First-principles data

When gaseous Co(acac)(CO) (name: (acetylacetonato)(carbonyl)cobalt) is calculated with ωB97M-V//ωB97X-D3(BJ) (remark: the singlet is spin-contaminated, so the true gap is probably about twice this), the E<sub>el</sub>(S = 0) − E<sub>el</sub>(S = 1) is 0.49 eV.